- Al<sub>x</sub>Ga<sub>1−x</sub>As (x = 0.5625)/In<sub>0.4375</sub>Al<sub>0.5</sub>Ga<sub>0.0625</sub>P heterojunction, pseudomorphic on GaAs(110): HSE06 + spin-orbit coupling barrier height for electrons going from the first layer to the second layer -0.156 eV
- FePd<sub>4</sub>Au<sub>3</sub> in P4/mmm: r²SCAN + spin-orbit coupling magnetic anisotropy constant K -0.89 MJ/m³
- BaF<sub>2</sub>(111) on GeSb<sub>2</sub>Te<sub>4</sub>(0001): r²SCAN+rVV10 with HSE06 band edges (remark: this method missed its lab check) barrier height for electrons going from the substrate to the film 4.25 eV
- Y<sub>5</sub>Ni<sub>2</sub>Ga in I4/mcm: r2SCAN EFG tensor eigenvalue V<sub>zz</sub> for Ni -4.14 ×10²¹ V/m², η<sub>Q</sub>(Ni) 0.09, abs(C<sub>Q</sub>) for Ni 16.2 MHz, highest nuclear quadrupole resonance frequency of nickel 8.13 MHz, EFG tensor eigenvalue V<sub>zz</sub> for Ga -2.64 ×10²¹ V/m², η<sub>Q</sub>(Ga) 0.00
- ordered Mg<sub>0.5</sub>Cd<sub>0.5</sub>O in Cm, vacancy on the oxygen sublattice, 2a site at x = 0.31, y = 0, z = 0.46, growth conditions giving the lowest defect formation energy: r²SCAN with HSE06 band edges (remark: further charges may be stable) midgap formation energy 0.38 eV
- Ca<sub>3</sub>PI<sub>3</sub> in I4<sub>1</sub>32, T/K = 300: r²SCAN+rVV10 lattice contribution to the thermal conductivity 1.4 W/(m K), phonon thermal conductivity κ<sub>ph</sub> in grains of size 100 nm 0.92 W/(m K), lattice thermal diffusivity 1.2 mm²/s
- BaGeF6 in R-3m, Al on Ge's site, in the growth that favours it most: r²SCAN with HSE06 band edges (remark: further charges may be stable) midgap formation energy -0.83 eV
- Sr2Pt2Al in Immm: r2SCAN EFG tensor eigenvalue V<sub>zz</sub> for Pt -28.9 ×10²¹ V/m², η<sub>Q</sub>(Pt) 0.64
- BaMo<sub>3</sub>O<sub>10</sub> in P2<sub>1</sub>/c, chlorine atom occupying an oxygen lattice site, crystallographic site 4e at (0.43, 0.64, 0.92), synthesis conditions most favoring the defect: r²SCAN with HSE06 band edges (remark: further charges may be stable) midgap formation energy 0.51 eV
- Ca2Pt3Ge in R-3m: r2SCAN EFG tensor eigenvalue V<sub>zz</sub> for Pt -18.8 ×10²¹ V/m², η<sub>Q</sub>(Pt) 0.80
- Ba<sub>3</sub>Fe<sub>2</sub>HfO<sub>8</sub> in P-3m1: r²SCAN + spin-orbit coupling orbital magnetic moment of iron with spins along c 0.012 Bohr magnetons, Fe orbital moment for magnetization along the a axis 0.014 Bohr magnetons
- La<sub>4</sub>O<sub>4</sub>S<sub>3</sub> in Amm2: r2SCAN polaron-renormalized hole effective mass 4.3 mₑ
- Mn<sub>2</sub>Au<sub>6</sub>Ga in P4<sub>2</sub>/mnm: r²SCAN + spin-orbit coupling magnetic anisotropy constant K -0.091 MJ/m³, MCA energy -0.043 meV per magnetic atom
- Ca<sub>2</sub>PtZn<sub>3</sub>Ge<sub>4</sub> in P-4m2: r2SCAN EFG tensor eigenvalue V<sub>zz</sub> for Pt -5.25 ×10²¹ V/m², η<sub>Q</sub>(Pt) 0.00
- CsCl-type RuSi in Pm-3m: r2SCAN energy of the lowest plasmon mode 23.84 eV
- Mg<sub>3</sub>VIr<sub>4</sub> in P4/mmm: r2SCAN abs(C<sub>Q</sub>) for Ir 68.7 MHz, highest nuclear quadrupole resonance frequency of iridium 38.4 MHz